Computed values

crystal	symmetry	system	functional	remark	result
Ti₂IrPtNi₂Ga₂	P4̄m2	-	PBEsol+DMFT	-	largest lasting magnetic moment of any d shell in the paramagnetic regime 0.188 μ_B; largest instantaneous d-shell magnetic moment 1.556 μ_B; quasiparticle mass enhancement 1/Z 1.301
NbCoSi	R3̄m	-	PBEsol	-	volume per atom 14.9 A^3/atom
LaNi₄Si	Cmmm	at the lattice parameters of LaNi₄Co	PBEsol	-	calculated band gap 0.00 eV
Ba₂Cd₂As₂O	I4/mmm	-	LDA	doubtful: it includes the strain energy of another functional's geometry	ΔEf -1.13 eV per atom